According to DFT-PBEsol, Ni on Au(110) in pseudomorphic registry (remark: the same calculation in r2SCAN+rVV10 missed its lab check on wetting; includes a change of the substrate itself; a form with a torn or sheared substrate is lower) has an energy per atom to add monolayer 1 from the unstrained bulk metal (negative if it wets) of 0.77 eV, a change in surface energy from the first monolayer, against the bulk metal of 1.05 J/m², a binding energy per atom of the first monolayer against free atoms (positive if bound) of 4.69 eV and an energy per atom to bury the first monolayer under the substrate's top layer of -0.15 eV. At the rev-vdW-DF2 level, pseudomorphic Ta on bare TaC(100) (remark: the same calculation in r2SCAN+rVV10 missed its lab check on wetting) shows an energy per atom to add monolayer 1 from the unstrained bulk metal (negative if it wets) of 0.74 eV, an energy per atom to add monolayer 2 from the unstrained bulk metal of 0.01 eV, an energy per atom to add monolayer 3 from the unstrained bulk metal of -0.24 eV, a change in surface energy from the first monolayer, against the bulk metal of 1.19 J/m² and a binding energy per atom of the first monolayer against free atoms (positive if bound) of 7.52 eV. According to RPBE, pseudomorphic Cu on Rh(110) (remark: the same calculation in r2SCAN+rVV10 missed its lab check on wetting) has an energy per atom to add monolayer 1 from the unstrained bulk metal (negative if it wets) of -0.35 eV, an energy per atom to add monolayer 2 from the unstrained bulk metal of -0.05 eV, an energy per atom to add monolayer 3 from the unstrained bulk metal of 0.04 eV, a change in surface energy from the first monolayer, against the bulk metal of -0.53 J/m², a binding energy per atom of the first monolayer against free atoms (positive if bound) of 3.39 eV and an energy per atom to bury the first monolayer under the substrate's top layer of 0.53 eV. At the r2SCAN+rVV10 level, pseudomorphic Rh on single-layer MoS2 (remark: this method missed its lab check on wetting) shows an energy per atom to add monolayer 1 from the unstrained bulk metal (negative if it wets) of 1.80 eV, an energy per atom to add monolayer 2 from the unstrained bulk metal of 0.86 eV, an energy per atom to add monolayer 3 from the unstrained bulk metal of 0.56 eV, a change in surface energy from the first monolayer, against the bulk metal of 3.30 J/m² and a binding energy per atom of the first monolayer against free atoms (positive if bound) of 3.99 eV. At the DFT-PBEsol level, Cu on V(100) in pseudomorphic registry (remark: the same calculation in r2SCAN+rVV10 missed its lab check on wetting) shows an energy per atom to add monolayer 1 from the unstrained bulk metal (negative if it wets) of -0.17 eV, an energy per atom to add monolayer 2 from the unstrained bulk metal of -0.10 eV, an energy per atom to add monolayer 3 from the unstrained bulk metal of 0.09 eV, a change in surface energy from the first monolayer, against the bulk metal of -0.31 J/m², a binding energy per atom of the first monolayer against free atoms (positive if bound) of 4.25 eV and an energy per atom to bury the first monolayer under the substrate's top layer of 0.97 eV. According to rev-vdW-DF2, Rh on Ir(110) in pseudomorphic registry (remark: the same calculation in r2SCAN+rVV10 missed its lab check on wetting) has an energy per atom to add monolayer 1 from the unstrained bulk metal (negative if it wets) of -0.33 eV, an energy per atom to add monolayer 2 from the unstrained bulk metal of -0.01 eV, an energy per atom to add monolayer 3 from the unstrained bulk metal of -0.01 eV, a change in surface energy from the first monolayer, against the bulk metal of -0.50 J/m², a binding energy per atom of the first monolayer against free atoms (positive if bound) of 6.44 eV and an energy per atom to bury the first monolayer under the substrate's top layer of 0.36 eV. At the r2SCAN+rVV10 level, a pseudomorphic Rh overlayer on TiN(111) with a complete O layer occupying the next N lattice sites (remark: this method missed its lab check on wetting; an idealized termination) shows an energy per atom to add monolayer 1 from the unstrained bulk metal (negative if it wets) of 2.18 eV, an energy per atom to add monolayer 2 from the unstrained bulk metal of -0.04 eV, an energy per atom to add monolayer 3 from the unstrained bulk metal of 0.32 eV, a change in surface energy from the first monolayer, against the bulk metal of 4.52 J/m² and a binding energy per atom of the first monolayer against free atoms (positive if bound) of 3.61 eV. According to rev-vdW-DF2, pseudomorphic Re on single-layer WS2 (remark: the same calculation in r2SCAN+rVV10 missed its lab check on wetting) has an energy per atom to add monolayer 1 from the unstrained bulk metal (negative if it wets) of 3.84 eV, an energy per atom to add monolayer 2 from the unstrained bulk metal of -0.50 eV, an energy per atom to add monolayer 3 from the unstrained bulk metal of 0.92 eV, a change in surface energy from the first monolayer, against the bulk metal of 7.06 J/m² and a binding energy per atom of the first monolayer against free atoms (positive if bound) of 4.24 eV.